Compound & System & Functional & Remark & Result \\
\hline
amorphous In-Ga-Zn oxide (In:Ga:Zn = 1:3:6) & O atom (bonded to 1 In, 1 Ga and 1 Zn; to 1 In, 1 Ga and 2 Zn without the defect; 2.50 Å from the defect) at an O vacancy (charge +2; the missing O was bonded to 1 Ga and 2 Zn; nearest metals Zn at 2.3 Å, Zn at 2.4 Å, Ga at 2.5 Å, Zn at 2.9 Å and Ga at 3.0 Å) & LAK on r²SCAN geometries & such values missed their lab check; a learned potential made the glass & ¹⁷O quadrupolar coupling constant C_Q 4.11 MHz \\
amorphous In-Ga mixed oxide with a molar In-to-Ga ratio of 3:1 & O atom (bonded to 2 In and 1 Ga; 2.88 Å from the defect) at an O vacancy (charge +2; the missing O was bonded to 4 In; nearest metals In at 2.5 Å, In at 2.6 Å, In at 2.7 Å, In at 2.8 Å and Ga at 2.9 Å) & HSE06 on r²SCAN geometries & such values missed their lab check; a learned potential made the glass & ¹⁷O quadrupolar coupling constant C_Q 6.26 MHz \\
amorphous mixed oxide of indium, gallium and zinc in the atomic proportions 5:1:6 & O atom (bonded to 1 In and 3 Zn; 3.55 Å from the defect) at an O vacancy (charge +2; the missing O was bonded to 3 In; nearest metals In at 2.1 Å, In at 2.3 Å, In at 2.4 Å, In at 3.0 Å and In at 3.2 Å) & LAK on r²SCAN geometries & such values missed their lab check; a learned potential made the glass & ¹⁷O quadrupolar coupling constant C_Q -2.38 MHz \\
amorphous mixed oxide of indium, gallium and zinc in the atomic proportions 1:2:1 & O atom (bonded to 1 In, 2 Ga and 1 Zn at 1.88 to 2.22 Å), pristine, quenched model 8 & r²SCAN with semicore states & such values missed their lab check; a learned potential made the glass & ¹⁷O quadrupolar coupling constant C_Q 2.25 MHz \\
amorphous mixed oxide of indium, gallium and zinc in the atomic proportions 3:1:1 & O atom (bonded to 2 In, 1 Ga and 1 Zn at 1.91 to 2.29 Å), pristine, quenched model 7 & r²SCAN with semicore states & such values missed their lab check; a learned potential made the glass & ¹⁷O quadrupolar coupling constant C_Q 3.38 MHz \\
amorphous In-Zn mixed oxide with a molar In-to-Zn ratio of 1:2 & O atom (of a hydroxyl; neighbours Zn at 1.88 Å (which has 4 O), In at 2.13 Å (5 O); H at 1.016 Å; 1.02 Å from the defect) at interstitial H (charge +1; as a hydroxyl; nearest metals Zn at 2.3 Å, In at 2.7 Å, Zn at 2.8 Å, In at 2.9 Å and Zn at 3.0 Å) & HSE06 on r²SCAN geometries & such values missed their lab check; a learned potential made the glass; includes a lasting rearrangement of the glass; the sign means little, as η is near 1 & ¹⁷O quadrupolar coupling constant C_Q -4.19 MHz; quadrupolar asymmetry 0.93 \\
amorphous In-Ga mixed oxide with a molar In-to-Ga ratio of 1:2 & O atom (bonded to 1 In and 2 Ga; 3.51 Å from the defect) (the lower in coupling of 2 such) at an O vacancy (charge +2; the missing O was bonded to 2 In and 1 Ga; nearest metals In at 1.6 Å, Ga at 2.6 Å, In at 2.6 Å, Ga at 3.1 Å and Ga at 3.6 Å) & HSE06 on r²SCAN geometries & such values missed their lab check; a learned potential made the glass; includes a lasting rearrangement of the glass & ¹⁷O quadrupolar coupling constant C_Q 4.73 MHz \\
amorphous In-Zn mixed oxide with a molar In-to-Zn ratio of 1:3 & O atom (bonded to 1 In and 3 Zn; 3.35 Å from the defect) (the lower in coupling of 2 such) at an O vacancy holding one H (charge -1; as H on metal; the missing O was bonded to 1 In and 3 Zn; nearest metals Zn at 1.5 Å, Zn at 1.9 Å, In at 2.2 Å, Zn at 2.7 Å and Zn at 2.9 Å) & HSE06 on r²SCAN geometries & such values missed their lab check; a learned potential made the glass; it may ionize in a larger cell; metals trap two of the electrons, and in HSE06 such forms are almost never as stable as charge +1 & ¹⁷O quadrupolar coupling constant C_Q -3.01 MHz \\
amorphous mixed oxide of indium, gallium and zinc in the atomic proportions 4:1:1 & O atom (bonded to 2 In and 1 Ga; 1.83 Å from the defect) at interstitial H (charge +1; as a hydroxyl; nearest metals Ga at 2.6 Å, In at 2.6 Å, In at 2.8 Å, In at 3.0 Å and In at 3.3 Å) & LAK on r²SCAN geometries & such values missed their lab check; a learned potential made the glass; the structure isn't a minimum in HSE06; includes a lasting rearrangement of the glass; the sign means little, as η is near 1 & ¹⁷O quadrupolar coupling constant C_Q -3.55 MHz \\
amorphous In-Zn mixed oxide with a molar In-to-Zn ratio of 2:1 & O atom (bonded to 3 In and 1 Zn at 2.07 to 2.15 Å), pristine, quenched model 4 & LAK on r²SCAN geometries & such values missed their lab check; a learned potential made the glass; the sign means little, as η is near 1 & ¹⁷O quadrupolar coupling constant C_Q 0.53 MHz \\
amorphous In-Ga-Zn oxide (In:Ga:Zn = 5:1:3) & O atom (bonded to 4 In at 2.10 to 2.42 Å), defect-free, quenched sample 5 & LAK on r²SCAN geometries & such values missed their lab check; a learned potential made the glass & ¹⁷O quadrupolar coupling constant C_Q 0.95 MHz \\
amorphous mixed oxide of indium, gallium and zinc in the atomic proportions 1:1:2 & O atom (bonded to 2 In and 2 Zn; 3.16 Å from the defect) at interstitial H (charge -1; as H on metal; nearest metals Zn at 1.6 Å, In at 1.9 Å, Ga at 2.5 Å, Ga at 3.0 Å and Ga at 3.4 Å) & LAK on r²SCAN geometries & such values missed their lab check; a learned potential made the glass; usually not the lowest form at this charge; includes a lasting rearrangement of the glass & ¹⁷O quadrupolar coupling constant C_Q -2.66 MHz \\
amorphous In-Zn mixed oxide with a molar In-to-Zn ratio of 5:1 & O atom (bonded to 3 In; 3.51 Å from the defect) at interstitial H (charge +1; as a hydroxyl; nearest metals Zn at 2.3 Å, Zn at 2.3 Å, In at 2.5 Å, In at 2.6 Å and In at 2.7 Å) & HSE06 on r²SCAN geometries & such values missed their lab check; a learned potential made the glass; the sign means little, as η is near 1 & ¹⁷O quadrupolar coupling constant C_Q 4.65 MHz \\
a-InGaZnO4 & O atom (bonded to 1 In, 1 Ga and 1 Zn; 3.04 Å from the defect) at an O vacancy with one H 4.2 Å away (charge -1; as H on metal; the missing O was bonded to 2 In, 1 Ga and 1 Zn; the metals nearest to the vacant site are In at 1.6 Å, In at 2.0 Å, Zn at 2.2 Å, Ga at 3.3 Å and Ga at 3.4 Å) & LAK on r²SCAN geometries & such values missed their lab check; a learned potential made the glass; metals trap two of the electrons, and in HSE06 such forms are almost never as stable as charge +1 & ¹⁷O quadrupolar coupling constant C_Q 3.82 MHz \\
amorphous mixed oxide of indium, gallium and zinc in the atomic proportions 1:3:2 & O atom (bonded to 1 In, 1 Ga and 2 Zn; 3.55 Å from the defect) at interstitial H (charge -1; as a hydroxyl; nearest metals Ga at 2.4 Å, Zn at 2.5 Å, In at 2.6 Å, Zn at 2.8 Å and Zn at 2.8 Å) & LAK on r²SCAN geometries & such values missed their lab check; a learned potential made the glass; metals trap two of the electrons, and in HSE06 such forms are almost never as stable as charge +1 & ¹⁷O quadrupolar coupling constant C_Q -2.21 MHz \\
amorphous In-Ga oxide (In:Ga = 1:5) & O atom (bonded to 2 Ga; 3.97 Å from the defect) at an O vacancy with two H 4.2 and 7.2 Å away (charge +2; as one H on metal and a hydroxyl; the missing O was bonded to 3 Ga; the metals nearest to the vacant site are Ga at 1.9 Å, Ga at 2.2 Å, Ga at 2.3 Å, Ga at 3.0 Å and Ga at 3.0 Å) & LAK on r²SCAN geometries & such values missed their lab check; a learned potential made the glass & ¹⁷O quadrupolar coupling constant C_Q 4.95 MHz \\